First-principles data

tetradymite-type Sb2Te2Se (R-3m); vdW-DF3-opt2; magnetic moment per atom: 0.0 Bohr magnetons per atom
RbP (P2₁2₁2₁, orthorhombic); r²SCAN; magnetic moment per atom: 0.0 Bohr magnetons per atom
Zr₃Nb₂Si₃N (P6₃/mcm, hexagonal); r²SCAN; magnetic moment per atom: 0.0 Bohr magnetons per atom
NaLi₃TiO₄ (I4/m, tetragonal); r2SCAN+rVV10; magnetic moment per atom: 0.0 Bohr magnetons per atom
Ba₈CaTe₃O₁₈ (P3̄, trigonal); r²SCAN; magnetic moment per atom: 0.0 Bohr magnetons per atom
Ac₂IrTl₄In₄ (I4/mmm, tetragonal); r²SCAN; magnetic moment per atom: 0.0 Bohr magnetons per atom
NaAgAs₂Te₄ (C2/m, monoclinic); r2SCAN+rVV10; magnetic moment per atom: 0.0 Bohr magnetons per atom
KFeSe₂ (C2/c, monoclinic); r²SCAN; magnetic moment per atom: 0.0 Bohr magnetons per atom